DFT results

[r2SCAN+rVV10] LaTeI [Pnma]: calculated band gap = 1.8 eV
[HSE06] Rb2SnO3 [Cmcm]: calculated direct gap E_g^dir = 4.01 eV
[r2SCAN+rVV10] TlCoMn3O8 [R-3m]: ρ = 5.05 g/cc, energy above the convex hull of competing phases = 30 meV/atom, cohesive energy E_c = 4.89 eV per atom
[r2SCAN+U] CuNiO2 [C2]: net magnetic moment μ = 0.0 μB per atom
[r2SCAN] PbCuO2 [Imma]: heat of formation = -1.0 eV per atom
[vdW-DF-cx] anti-K2NiF4-type Ca4P2O: ρ = 2.67 g/cc, energy above the convex hull of competing phases = -44 meV/atom
[r2SCAN+rVV10] AgSc2Se4 [Fd-3m]: ρ = 4.96 g/cc, energy above the convex hull of competing phases = 71 meV/atom, cohesive energy E_c = 4.57 eV per atom, DOS(E_F) = 0.37 per eV per atom
[r2SCAN] CrSiP2N6 [Cm]: heat of formation = -0.6 eV per atom